Computed values

| compound | method | absolute value of the TS imaginary frequency [cm^-1] | r‡(C···H), breaking [Å] | r‡(Ge···O), breaking [Å] | Ge-H distance of the forming bond at the TS [Å] |
|---|---|---|---|---|---|
| gas-phase reaction GeH3(OiPr) → GeH4 + Me2CO | PBE0-D3(BJ) | 832 | 1.372 | 2.157 | 1.714 |